DFT results

[rMS-RPBEl] CoNiCu3Al5 [P4mm], neutral Cu vacancy (site 1 of 3), 40-atom cell, from the pure elements (remark: doubtful: it includes the strain energy of another functional's geometry): formation energy = 0.48 eV
[vdW-DF2] Fe3VTa2 [P6_3/mmc, No. 194], neutral Ta vacancy defect, supercell size: 36 atoms, reference: pure elements (remark: doubtful: it includes the strain energy of another functional's geometry): formation energy = 2.46 eV